The band of the O-H stretch of OH bonded to Si (2 modes per cell) at the reacting site before the step O-H* + SiH3(NiPr2) → O-SiH3* + HNiPr2 on amorphous SiO2 surface carrying 4.1 × 10¹⁴ OH/cm² (1.5 nm² cell) was studied in r²SCAN+rVV10 (remark: such values missed their lab check in r2SCAN+rVV10; one small patch, and a learned potential made the glass), where its ν̃_harm of the band's lowest-wavenumber component equals 3844 cm-1, its harmonic vibrational frequency of the band's highest mode equals 3851 cm-1, its harmonic infrared absorption frequency for surface-normal polarisation equals 3850 cm-1 and its band position (harmonic, electric vector parallel to the surface) equals 3845 cm-1.

The band of the umbrella of SiH3 bonded to Ge (2 modes per cell) at the reacting site after the step Si2H6(g) → SiH3* + SiH3* (at the two atoms of one dimer (bare Ge and bare Ge)) on Si(001)-2×1 with all other surface sites capped by H (2.4 nm² cell) was studied in r²SCAN+rVV10 (remark: the product may have lower forms), where its ν̃_harm of the band's lowest-wavenumber component equals 846 cm-1, its harmonic vibrational frequency of the band's highest mode equals 865 cm-1, its harmonic infrared absorption frequency for surface-normal polarisation equals 865 cm-1 and its band position (harmonic, electric vector parallel to the surface) equals 846 cm-1.